DFT (r2SCAN) run on Mo2C in #60, N bound to the C vacancy, nearest neighbors of N: 6 Mo finished: shortest nitrogen-molybdenum distance = 2.10 Å, distance from N to the nearest ideal C lattice site (vacant) = 0.01 Å